DFT results

With transition-state theory on ωB97M-V//r²SCAN+rVV10, we obtain for the reaction O-H* + MoO2Cl2 → O-MoO2Cl* + HCl at a full inhibitor layer of CF3COOH (bound by CF3COOH + OH* → C2O2F3* + H2O; 3.4 per nm²) on amorphous SiO2 with 4.1 OH per nm² (1.45 nm² cell, gas at 10 Pa) (remark: not checked against measurements; one patch of a glass that a learned potential made; the slab has a lower form; with estimated vibrations) a log10 of the net rate per site in s⁻¹, ignoring competing reactions (250 °C) of -10.1, a log10 of the net rate per site in s⁻¹, ignoring competing reactions (400 °C) of -8.1 and a log10 of the net rate per site in s⁻¹, ignoring competing reactions (550 °C) of -6.7. Calculations on the aqueous oxidation of the Si-Si bond of SiH(OH)-SiH2 in the ring SiH(OH)(SiH2)3 (a cluster model of amorphous silicon) by HO2⁻ (3 additional explicit water molecules, 1 M etchant, stepwise oxidation) with r²SCAN-D4/SMD//B3LYP-D4 (remark: this method missed its lab check) yield a Gibbs energy barrier at 25 °C (largest rise from the reactants or any minimum reached first) of 26.7 kJ/mol and a log10 of the Eyring rate per bond in s⁻¹ (25 °C, 1 mol/L of etchant) of 8.1. Calculations on an isolated neutral Mg–Te atom pair (lowest-energy state found, classical scattering from the repulsive branch, Te incident on Mg at rest, as a function of laboratory energy) with scalar-relativistic r²SCAN (remark: not checked against measurements) yield a nuclear stopping cross section (at 625 eV) of 643 eV Å², a nuclear stopping cross section (at 1875 eV) of 1150 eV Å² and a nuclear stopping cross section (at 6250 eV) of 1950 eV Å². With r²SCAN+rVV10, we obtain for the reaction Si-O + HF → Si-F + H-O of one molecule with one Si-O bond in OSG (SiCOH) with one methyl group per Si atom (modeled as Si₂₂C₂₂O₃₃H₆₆) (site selected as typical, Si–O distance 1.63 Å, first shell of 3 O and 1 C for the attacked Si and 2 Si for the leaving O, Si–O–Si = 148°) (remark: the glass is a bond-switching model) a zero-point correction to the energy of the molecule beside the bond before it reacts (relative to the free gas and the empty glass) of 0.08 eV and a zero-point correction to the reaction energy (from the free gas and the empty glass) of 0.10 eV. With r²SCAN+rVV10, we obtain for a freestanding (1̄01)-oriented monoclinic HfO₂ (P21/c) thin film with a thickness of 8 cation layers (H₂O adsorbed on both faces, 4 per 35 Å² on each) (remark: the same calculation in HSE06 missed its lab check; some molecules are loosely bound and turn easily; sensitive to the arrangement of H; the k-mesh can miss a band edge) an ionisation energy (from the bulk band edge, mean of both faces) of 6.10 eV. With HSE06, we obtain for an O atom (bonded to 2 Al at 1.70 Å with an angle of 136°; 3.6 Å into the amorphous Al2O3 from the interface) in a stack of Al₂O₃/Si(001) (remark: one small model of the interface) an intrinsic-atomic-orbital (IAO) charge of O (ground state) of -0.97 e. Calculations on an O atom (bonded to 1 In and 2 Zn; 3.35 Å from the defect) at an O vacancy (charge +2; the missing O was bonded to 1 In, 1 Ga and 1 Zn; nearest metals In at 2.3 Å, Zn at 2.5 Å, Ga at 2.7 Å, In at 3.4 Å and In at 3.5 Å) in amorphous In-Ga-Zn-O (In:Ga:Zn = 1:1:4) with r²SCAN (remark: not checked against measurements; a learned potential made the glass; without the cell's charged background, about 0.2 eV higher per unit of positive charge; with the core hole its sign may differ) yield an initial-state O 1s binding-energy shift (relative to its element's mean in the defect-free film) of -0.05 eV and an initial-state O 1s binding-energy shift (relative to the same atom without the defect) of 0.06 eV. With LDA, we obtain for dual cation-doped m-ZrO₂ (P21/c) with Gd on 3.12% and Sc on 3.12% of cation sites and charge-compensating vacancies on 1.56% of O sites (stress-free, Zr₃₀GdScO₆₃ SQS supercell, one configuration) (remark: not checked against measurements; 4f levels left out) a calculated band gap (counting any defect levels) of 3.53 eV. With RPBE + a Boltzmann size-effect model, we obtain for Au₂TiAl intermetallic (Fm3̄m) (single-crystalline, (001) top surface, in-plane current with I ⟂ [110], specularity parameter p = 0 at all surfaces) (remark: not checked against measurements; its bulk resistivity comes from a calculation that missed its lab check; the lattice has imaginary phonons at 295 K in one or more functionals) a square-wire resistivity at 295 K (5 nm wide) of 77.4 μΩ cm, a square-wire resistivity at 295 K (10 nm wide) of 63.4 μΩ cm and a square-wire resistivity at 295 K (20 nm wide) of 57.1 μΩ cm. With rev-vdW-DF2//r²SCAN+rVV10, we obtain for the reaction [C2H5O]* + Hf(MeCp)2Me(OMe) → Me* + [C2H5O]Hf(MeCp)2(OMe) (Hf(MeCp)2Me(OMe) = methoxo(methyl)bis(methylcyclopentadienyl)hafnium) at a full inhibitor layer of ethanol (bound by EtOH → C2H5O* + ½ H2; 6.7 per nm²), less one molecule per cell, on bare W(110) surface (A = 1.48 nm² per cell) (remark: not checked against measurements; a higher saddle may lie on the way; an inhibitor lifts off the surface, over an unknown barrier; includes a rearrangement of the surface; the reference layer relaxed to a lower form; the top may be a constrained point on the way into the layer) a transition-state energy (relative to the separated reactants) of 2.17 eV. Calculations on the strontium cadmium germanide SrCdGe (Pnma) (r²SCAN geometry, b < a < c setting) with LAK + Boltzmann transport with a constant mean free path (remark: the same calculation in r2SCAN missed its lab check; its Fermi surface is small, so slight doping could change this greatly; the mean Hall coefficient's sign depends on the scattering that is assumed) yield an ordinary weak-field Hall coefficient at 295 K (negative if electron-like) (field along a) of -63.5 ×10⁻¹⁰ m³/C, an ordinary weak-field Hall coefficient at 295 K (negative if electron-like) (field along b) of -47.8 ×10⁻¹⁰ m³/C, an ordinary weak-field Hall coefficient at 295 K (negative if electron-like) (field along c) of 9.93 ×10⁻¹⁰ m³/C and an ordinary weak-field Hall coefficient at 295 K (negative if electron-like) (averaged over directions) of -33.8 ×10⁻¹⁰ m³/C. With a collision-limit estimate on CCSD(T)//PBE0-D3(BJ), we obtain for the gas-phase reaction InCl2(NHEt) → InCl2 + NHEt (remark: not checked against measurements) a log10 of an upper bound on the high-pressure rate constant in s⁻¹ (200 °C) of -10.2, a log10 of an upper bound on the high-pressure rate constant in s⁻¹ (300 °C) of -5.0 and a log10 of an upper bound on the high-pressure rate constant in s⁻¹ (400 °C) of -1.4. With ωB97M-V/SMD//B3LYP-D4 with no outer waters, we obtain for the monocation [MnCl(OH)(H₂O)₄]⁺ in water solution (high-spin octahedral, S = 2) an intrinsic atomic orbital charge on Mn of 1.63 e, an intrinsic atomic orbital charge on the Cl ligand of -0.64 e, an intrinsic atomic orbital charge on the hydroxide ligand of -0.48 e, a mean intrinsic atomic orbital charge per water ligand of 0.12 e, an intrinsic atomic orbital charge on the most positive H of 0.439 e and a spin population on Mn of 3.89. Calculations on the gas-phase reaction Ir(thd)(chd) + H2 → IrH(chd) + Hthd (chd: 1,3-cyclohexadiene, thd: 2,2,6,6-tetramethyl-3,5-heptanedionato) with transition-state theory on r²SCAN-D4//PBE0-D3(BJ) (remark: not checked against measurements; the saddle lies below the separated products; oxidative addition wasn't searched) yield a log10 of the rate per molecule in s⁻¹ under 100 Pa of the co-reactant (200 °C) of -6.7, a log10 of the rate per molecule in s⁻¹ under 100 Pa of the co-reactant (300 °C) of -4.3 and a log10 of the rate per molecule in s⁻¹ under 100 Pa of the co-reactant (400 °C) of -3.0. With r²SCAN+rVV10, we obtain for the reaction Si-O + HF → Si-F + H-O of one molecule with one Si-O bond in Si₂N₂O glass (site selected as typical, Si–O distance 1.64 Å, first shell of 1 O and 3 N for the attacked Si and 2 Si for the leaving O, Si–O–Si = 114°) (remark: a learned potential made the glass) a zero-point correction to the energy of the molecule beside the bond before it reacts (relative to the free gas and the empty glass) of 0.08 eV. With DD-PBE0 on HSE06 geometries, we obtain for the F-Al pair (Fᵢ–Al_Ga) in IGZO (InGaZnO₄) (P2/m) (Ga and Zn ordered in rows, charge 0, spin 1/2, about C1 symmetry, nucleus: O with 1 Ga at 1.87 Å and 2 Zn at 1.99 to 2.01 Å, 2.34 Å from the atom with the most spin) an isotropic ¹⁷O hyperfine coupling a of -51.6 MHz, an axial ¹⁷O hyperfine coupling b (A∥ = a + 2b) of -37.8 MHz, a quadrupole coupling eQVzz/h of ¹⁷O of 3.58 MHz and a net spin on the atom (in its Voronoi cell) of 0.223 electrons. Calculations on an O atom (bonded to 3 In at 2.08 to 2.16 Å) in amorphous In-Ga-Zn-O (In:Ga:Zn = 3:1:1) (defect-free, melt-quenched sample 3) with r²SCAN (remark: such values missed their lab check; a learned potential made the glass) yield a quadrupole coupling C_Q of ¹⁷O of 5.25 MHz and a field-gradient asymmetry η of 0.28. With r²SCAN+rVV10, we obtain for a Si atom (bonded to C and 3 Cl) of gaseous trichloro(propyl)silane (Si(nPr)Cl3) (isolated molecular species) a bond length Si-C of 1.85 Å and a bond length Si-Cl of 2.04 Å. Calculations on a surface Si atom (bonded to 3 Co and 2 Si, and to O of the adsorbate; 0.2 Å below the adsorbate-free surface's top heavy atom) beside intact adsorbed CF3COOH on bare CoSi2(111), ending in a Si-Co-Si trilayer (coverage 0.91 per nm²) with r²SCAN+rVV10 (remark: at best metastable, as a reacted form is lower) yield a shortest bond length Si-Co of 2.30 Å, a longest bond length Si-Co of 2.41 Å, a shortest bond length Si-Si of 2.49 Å, a longest bond length Si-Si of 2.51 Å and a bond length Si-O (to the adsorbate) of 1.73 Å. With ωB97M-V//r²SCAN+rVV10, we obtain for the reaction HfI2* + 2 F* → Hf vacancy + HfF2I2(g) at a top Hf atom (originally bonded to 6 F) on glassy HfF₄ (surface area of 1.39 nm² per cell) (remark: not checked against measurements; one site of one small amorphous model) a desorption energy of the etch product of 2.99 eV. Calculations on an O atom (bonded to 3 Si at 1.80 to 1.86 Å; 4.7 Å from the defect's centre; 4.7 Å into the amorphous SiO2 from the interface) at an O vacancy (charge +2; 4.6 Å into the amorphous SiO2 from the interface) in a stack of orthorhombic-phase (100) Hf₀.₅Zr₀.₅O₂ on top of a-SiO₂ with PBEsol ΔSCF on HSE06 geometries (remark: atoms' shifts narrowly missed their lab check; one small model of the interface; the alloy is an ordered stand-in; atoms move off their sites; not converged with the cell's size) yield a core-level O 1s binding-energy shift (relative to the same atom without the defect) of 2.54 eV and an initial-state part of the O 1s shift (relative to the same atom without the defect) of 3.00 eV. With ωB97M-V/SMD//B3LYP-D4 with 12 explicit outer waters plus a DLPNO-CCSD(T) correction found without them, we obtain for the aqueous ligand substitution [B(OH)₄]⁻ + H₄SiO₄ → [B(H₃SiO₄)(OH)₃]⁻ + H₂O (ligand, in any protonation state: silicate) (remark: not checked against measurements, and ωB97M-V/SMD's mean absolute error on binding constants is 1.8 log units) a log10 of the equilibrium constant at 25 °C of 1.3. With rev-vdW-DF2, we obtain for Ta_Al in Al₃Ta(110) (Al termination, depth 1.1 Å) a height of Ta above the clean surface's top atoms of -1.22 Å, a displacement of Ta from the lattice site of 0.17 Å, a distance from Ta to the nearest Al of 2.77 Å, a distance from Ta to the nearest Ta of 2.80 Å, a Bader charge of Ta of -0.14 e and a largest displacement of a host atom of 0.09 Å. Calculations on an O atom (bonded to 2 In and 2 Zn; 3.83 Å from the defect) at an O vacancy holding two H (charge +2; as one H on metal and a hydroxyl; the missing O was bonded to 3 In; nearest metals In at 2.1 Å, In at 2.2 Å, In at 2.9 Å, Zn at 3.5 Å and In at 3.6 Å) in indium zinc oxide (amorphous, 1 In per 5 Zn) with r²SCAN (remark: such values missed their lab check; a learned potential made the glass; the sign means little, as η is near 1) yield a quadrupole coupling C_Q of ¹⁷O of -3.24 MHz and a field-gradient asymmetry η of 0.90. With r²SCAN, we obtain for Mg on the Be site in bromellite (beryllia) (charge state q = 0) a displacement of Mg from the lattice site of 0.04 Å. Calculations on perovskite SrTiO3 ((110) film at 0% biaxial strain, space group R3c, pseudocubic axes a ≤ b) with GGA-PBEsol (remark: not checked against measurements; functionals disagree on how polar it is; the cell is polar, so this may be a frozen ferroelectric's response; its symmetry isn't settled; omits the quantum motion that keeps real SrTiO3 non-polar) yield an ionic polarization from formal charges of 13.5 μC/cm². Calculations on CH₃CH₂CH₂CH₂(a) → CH₃CH₂CH₂CH(a) + H(a) on the Co(0001) facet with rev-vdW-DF2 (remark: this method missed its lab check) yield an activation barrier from the adsorbed reactant of 0.51 eV. Calculations on the H-Si pair (Hᵢ–Si_N) in β-silicon nitride (P6₃/m) (charge -1, spin 1/2, on the N site with 3 Si at a mean 1.74 Å, about C1 symmetry, nucleus: Si with 1 H at 1.57 Å and 3 Si at 2.14 to 2.22 Å, part of the defect and with the most spin) with r²SCAN on HSE06 geometries (remark: this charge is never the stable one; the isotropic part lacks core polarization) yield an isotropic ²⁹Si hyperfine coupling a of -474 MHz and an axial ²⁹Si hyperfine coupling b (A∥ = a + 2b) of 14.5 MHz. With HSE06 on r²SCAN+rVV10 geometries, we obtain for layered hexagonal AlN doped with 8.33 cat% La, held flat (epitaxially strained to the (0001) plane of the wurtzite phase at +1% biaxial strain, single Al₄₄La₄N₄₈ SQS) (remark: not checked against measurements) an energy relative to the wurtzite film of 377.9 meV per formula unit. Calculations on OCHNCHO(a) → OCHNCO(a) + H(a) on the Cu(111) facet with harmonic transition-state theory on r²SCAN+rVV10//rev-vdW-DF2 (remark: the same calculation in rev-vdW-DF2 missed its lab check on barriers) yield a log10 of the forward rate constant in s⁻¹ (200 °C) of -0.1, a log10 of the forward rate constant in s⁻¹ (300 °C) of 2.2, a log10 of the forward rate constant in s⁻¹ (400 °C) of 3.9 and a log10 of the backward rate constant in s⁻¹ (300 °C, per site at unit coverages) of 8.2. With transition-state theory on rev-vdW-DF2//r²SCAN+rVV10 (no better than guessing on published processes), we obtain for the initial uptake of Mo(C6H6)2 after the inhibitor (dimethylamino)trimethylsilane (100 Pa; a layer with a one-molecule gap in each cell wherever it stays) on bare W(110) versus amorphous Si3N4 with 4.3 NH2 and 4.3 NH per nm² (precursor at 10 Pa) (remark: this method missed its lab check on sticking probabilities; first steps on ideal surfaces, not a film's selectivity; one patch of a glass that a learned potential made; the limits are for a further step that takes 1 s or no time; the slab has a lower form; this approach missed its lab check on selectivity; uptake on Si3N4 may be too low; uptake on W(110) may be too high) a lower limit of log10 of the uptake rate on W(110) over that on Si3N4 (150 °C) of 18.0, a lower limit of log10 of the uptake rate on W(110) over that on Si3N4 (250 °C) of 15.6, a lower limit of log10 of the uptake rate on W(110) over that on Si3N4 (350 °C) of 13.9, a upper limit of log10 of the uptake rate on W(110) over that on Si3N4 (150 °C) of 21.6, a upper limit of log10 of the uptake rate on W(110) over that on Si3N4 (250 °C) of 18.3 and a upper limit of log10 of the uptake rate on W(110) over that on Si3N4 (350 °C) of 16.0. Calculations on the gas-phase dissociative electron attachment e⁻ + B(allyl)Cl2 → B(allyl)Cl⁻ + Cl with B2GP-PLYP-D3(BJ)//ωB97X-D3(BJ) (remark: not checked against measurements) yield a thermochemical threshold energy at 0 K of 3.05 eV.